TlNa3F6 in P2_1/c / r²SCAN+rVV10 / shear modulus G: 20 GPa / E-modulus: 52 GPa
Sn3Mg5Si2P10 in I-4 / r²SCAN+rVV10 / shear modulus G: 32 GPa / E-modulus: 83 GPa
BiNi in Cmcm / PBEsol / shear modulus G: 34 GPa / E-modulus: 93 GPa
Rh2CuTe4 in Fd-3m / r²SCAN+rVV10 / shear modulus G: 25 GPa / E-modulus: 67 GPa